DFT results

At the HSE06 level, Sn substituting for Bi in AuInBi (C2/m) (1 in 8) shows an electronic density of states near the Fermi level (within about 0.4 eV) of 0.329 states/eV per atom.